DFT results

Crystal & Space group & measured & Functional & Remark & Energy of formation [eV/atom] \\
\hline
LaLuP2 & No. 74 & - & MACE-MPA-0 (machine-learned potential) & - & -1.53 \\
In2GaAl2As5 & I-4m2 & - & mBEEF & - & -0.47 \\
Rh2GeAs & No. 26 & - & r2SCAN+SOC & doubtful: it includes the strain energy of another functional's geometry & -0.60 \\
PdPt3GeSi3 & No. 160 & - & vdW-DF-cx & doubtful: it includes the strain energy of another functional's geometry & -0.45 \\
LaAl4ScO9 & Cm & - & PBEsol & - & -3.11 \\
PdAu2Sn4 & No. 166 & - & r2SCAN & - & -0.19 \\
ZrSnPt3Se10 & No. 156 & - & r2SCAN+rVV10 & - & -0.67 \\
Pb2Si2CGe3 & No. 35 & - & LDA & doubtful: it includes the strain energy of another functional's geometry & 0.46 \\
A15 niobium-germanium & - & - & PET-OMat-S (machine-learned potential) & - & -0.29 \\
Rh2Ga2Sn & No. 164 & - & PET-OMat-S (machine-learned potential) & - & -0.45 \\
manganese sesquioxide & No. 206 & formation enthalpy = -958 kJ/mol, or -1.99 eV/atom (cubic, 298 K) & LDA & - & -1.78 \\
Pb3SnS3Se & R3m & - & rSCAN & - & -0.61 \\